First-principles data

Q: What does HISS give for C₁₃H₁₀N₄O₅ in C2 (-3% biaxial strain in the (010) plane)?
A: The theoretical minimum direct band gap is 3.371 eV.

Task: estimate the DD-r2SCANH result for C₅H₄N₂O₃Se₂ in P1̄.
Answer: theoretical minimum direct band gap 4.585 eV

Q: What does evGW@r2SCAN give for LaRbO₂ in R3̄m?
A: The theoretical minimum direct band gap is 5.638 eV.

Q: What does HSE06 give for CuScSe₂ in R3̄m?
A: The theoretical minimum direct band gap is 2.725 eV, the G_VRH is 11.24 GPa, the Hill Young's modulus E_H is 31.57 GPa, the c11 is 70.71 GPa, the c12 is 26.03 GPa and the c13 is 43.47 GPa.